Computed values

Formula; System; Theory; Remark; Length of the breaking Ir-C bond in the transition state [Å]; Absolute value of the transition-state imaginary frequency, frozen slab [cm-1]; Bader charge on the adsorbate in the transition state (net) [e]; ZPVE correction to the forward barrier height [eV]
reaction Ir(EtCp)(cod)* → Ir(cod)* + (EtCp)* on Ir(111) precovered with 0.6 (EtCp) per nm²; 1.61 nm² cell, cod: 1,5-cyclooctadiene; rev-vdW-DF2; "a lower path, on which other bonds change too, may exist; the saddle is mainly another motion than the bond's breaking"; 2.18; 54; 0.28; -0.06